DFT results

DFT-r2SCAN predicts that tetragonal Cu2S (#96) has a F_vib(50 K) of 31 meV per atom, a F_vib(100 K) of 26 meV per atom, a F_vib(200 K) of 6 meV per atom, a F_vib(298 K) of -25 meV per atom, a F_vib(600 K) of -163 meV per atom and a F_vib(1000 K) of -406 meV per atom.
DFT-r2SCAN gives triclinic InGa3O6 (#2) a 1D u_rms(In) at 298 K of 0.066 Å, a 1D u_rms(Ga) at 298 K of 0.066 Å and a 1D u_rms(O) at 298 K of 0.076 Å.
DFT-r2SCAN predicts that rhombohedral ErAl3(BO3)4 (#155) (evaluated at temperature T = 300 K) has a frequency below which phonons contribute 50% of κL of 113 1/cm and a frequency below which phonons contribute 90% of κL of 305 1/cm.
DFT-r2SCAN predicts that Zn4P6ON12 (I-43m) has a first moment of the normalized zinc partial phonon density of states of 174 1/cm, a first moment of the normalized phosphorus partial phonon density of states of 595 1/cm, a first moment of the normalized oxygen partial phonon density of states of 376 1/cm and a first moment of the normalized nitrogen partial phonon density of states of 681 1/cm.
r2SCAN + spin-orbit coupling gives hole carriers in tetragonal SmSF (#129) a thermoelectric power at 900 K and a carrier density of 1e+18 cm⁻³ of 711 μV K⁻¹, a thermoelectric power at 900 K and a carrier density of 1e+19 cm⁻³ of 514 μV K⁻¹, a thermoelectric power at 900 K and a carrier density of 1e+20 cm⁻³ of 322 μV K⁻¹ and a thermoelectric power at 900 K and a carrier density of 1e+21 cm⁻³ of 164 μV K⁻¹.
r2SCAN+rVV10 predicts that monoclinic InGa2Sb3 (#9) has a F_vib(50 K) of 24 meV per atom, a F_vib(100 K) of 18 meV per atom, a F_vib(200 K) of -6 meV per atom, a F_vib(298 K) of -43 meV per atom, a F_vib(600 K) of -197 meV per atom and a F_vib(1000 K) of -461 meV per atom.
r2SCAN+U predicts that orthorhombic MnSeO4 (#62) has a pressure coefficient dω/dp of the highest optical phonon of 4.6 cm-1/GPa, a Grüneisen constant of the highest-frequency vibration of 0.29, a smallest Gruneisen parameter of phonon modes at 50 cm-1 and above of -1.2 and a K of 58 GPa.
r2SCAN + spin-orbit coupling gives electron transport in triclinic BaBiO(AsO4) (#2) a maximum PF/τ at 300 K of 9.2 ×10¹⁰ W/(m K² s), a maximum PF/τ at 600 K of 17 ×10¹⁰ W/(m K² s) and a maximum PF/τ at 900 K of 20 ×10¹⁰ W/(m K² s).
DFT-r2SCAN gives tetragonal BaCu2As2 (#139) an electron–phonon coupling constant λ of 1.19, a partial λ of the lowest three phonon branches relative to λ_tot of 63 %, a Tc of 5.6 K, a Tc^aniso of 6.4 K, a superconducting transition temperature from the McMillan formula of 5.7 K and a Tc (Allen-Dynes) of 6.2 K.
r2SCAN+rVV10 and r2SCAN gives triclinic C10H12O14Y2 (#2) a frequency of the strongest IR mode of 3480 1/cm, an integrated IR intensity (strongest peak) of 3258 km/mol, an infrared intensity sum of 21478 km/mol and a largest ωLO among the polar modes of 3505 1/cm.
HSE06 + spin-orbit coupling gives tetragonal Y2MgGe2 (#127) a Seebeck coefficient Sa of the undoped material at 300 K of 5 μV K⁻¹, a Seebeck coefficient Sa of the undoped material at 600 K of 11 μV K⁻¹, a Seebeck coefficient Sa of the undoped material at 900 K of 17 μV K⁻¹, a Seebeck coefficient along c at zero doping and T = 300 K of -3 μV K⁻¹, a Seebeck coefficient along c at zero doping and T = 600 K of -5 μV K⁻¹ and a Seebeck coefficient along c at zero doping and T = 900 K of -7 μV K⁻¹.
DFT-r2SCAN gives rhombohedral LaAlH6 (#166) an E_hull of 0.0 meV per atom, an E_coh of 3.12 eV per atom and a D_calc of 3.69 g/cc.